Crystal	Symmetry	Case	Method	Result
GeAs2Se4	R-3m	V on As's site	the study of a defect (r²SCAN+rVV10, against HSE06's band edges)	E_form (mid-gap Fermi level, growth conditions favoring the defect) -0.43 eV; formation energy of the defect on its preferred site (Fermi level at midgap, most favourable chemical potentials) -0.43 eV
orthorhombic ZnSiN2	Pna21	(100) slab	DD-RSH-CAM, as a correction to r²SCAN+rVV10	E_vac − E_CBM (DD-RSH-CAM) 1.79 eV; IP (DD-RSH-CAM, most stable surface) 7.40 eV